DFT results

Task: estimate the rev-vdW-DF2 result for N diffusing outward at the Mo(100) surface (least strongly bound atom of the N adlayer (5.0 nm⁻², 4 per cell), from its lowest-energy site within 2.15 Å below the surface to its lowest-energy adsorption site, other adatoms remaining on the surface) (remark: not checked against measurements).
Answer: overall energy barrier without zero-point correction 0.14 eV, zero-point energy correction to the barrier -0.02 eV and prefactor of the rate constant at 300 °C 7.1e+12 s⁻¹